formula	space group	case	method	remark	result
TiSSe	P63mc	-	LDA	doubtful	electronic DOS in a window of about ±0.2 eV centered on the Fermi energy 0.294 states/eV per atom
RuWO5	No. 107	-	GGA-PBEsol	-	electronic DOS in a window of about ±0.2 eV centered on the Fermi energy 0.586 states/eV per atom; spin polarization ratio near the Fermi energy -9.71 %; largest single-site spin moment (m_max) 0.383 Bohr magnetons
titanium mononitride	-	-	WC	-	electronic DOS in a window of about ±0.2 eV centered on the Fermi energy 0.407 states/eV per atom; Fermi-surface average of vF 7.252 10⁵ m/s
Ag3Ni3Sn2	No. 99	-	r²SCAN	-	electronic DOS in a window of about ±0.2 eV centered on the Fermi energy 0.571 states/eV per atom
Sr2ZrRuO6	P4/mmm	-	LDA	-	electronic DOS in a window of about ±0.2 eV centered on the Fermi energy 0.431 states/eV per atom; largest single-site spin moment (m_max) 0.000 Bohr magnetons
InAlBi2	No. 47	sheared by +3.6% between the [001] and [100] axes	GGA-PBE	-	electronic DOS in a window of about ±0.2 eV centered on the Fermi energy 0.453 states/eV per atom; Fermi-surface average of vF 9.560 10⁵ m/s; ΔE vs. the undeformed cell 1.803 meV per atom; stress in shear 0.538 GPa
MoAg	Cmmm	-0.8% biaxial strain in the (001) plane	GGA-PBEsol	-	electronic DOS in a window of about ±0.2 eV centered on the Fermi energy 0.670 states/eV per atom; Fermi-surface average of vF 5.632 10⁵ m/s; ΔE vs. the undeformed cell 2.521 meV per atom; ⟨σ∥⟩ (tension positive) -3.127 GPa
HfNbN2	No. 164	-	GGA-PBE	doubtful	electronic DOS in a window of about ±0.2 eV centered on the Fermi energy 0.276 states/eV per atom
niobium monophosphide	No. 187	-	GGA-PBE	-	electronic DOS in a window of about ±0.2 eV centered on the Fermi energy 0.264 states/eV per atom; Fermi-surface average of vF 3.104 10⁵ m/s
NbOsCo3Cu3	No. 115	-	BLYP	-	electronic DOS in a window of about ±0.2 eV centered on the Fermi energy 1.085 states/eV per atom; spin polarization ratio near the Fermi energy -17.64 %; largest single-site spin moment (m_max) 0.872 Bohr magnetons
AlCu	No. 166	-	r²SCAN	-	electronic DOS in a window of about ±0.2 eV centered on the Fermi energy 0.311 states/eV per atom; Fermi-surface average of vF 9.537 10⁵ m/s
thorium hexaboride	No. 221	-	optB86b-vdW	-	electronic DOS in a window of about ±0.2 eV centered on the Fermi energy 0.232 states/eV per atom
InAl5	No. 10	+2.4% strain applied along the [001] axis	GGA-PBE	doubtful	electronic DOS in a window of about ±0.2 eV centered on the Fermi energy 0.370 states/eV per atom; ΔE vs. the undeformed cell 4.041 meV per atom
SrZrPt2Ga2	No. 44	at 0.5 GPa	PW91	-	electronic DOS in a window of about ±0.2 eV centered on the Fermi energy 0.600 states/eV per atom
Ir2Pd	No. 139	(001) plane strained biaxially by +1.6%	PBE+SOC	-	electronic DOS in a window of about ±0.2 eV centered on the Fermi energy 1.213 states/eV per atom; Fermi-surface average of vF 3.858 10⁵ m/s
MgAl3	No. 65	(001) plane strained biaxially by -3%	PBE+D4	-	electronic DOS in a window of about ±0.2 eV centered on the Fermi energy 0.352 states/eV per atom; ⟨σ∥⟩ (tension positive) -4.773 GPa